InTe, 2D sheet | HSE06@PBE | electron affinity (EA) 3.5 eV
MoTe₂, 2D sheet, bilayer, one layer rotated by 180°, Te at the hollow site | HSE06@PBE | electron affinity (EA) 3.5 eV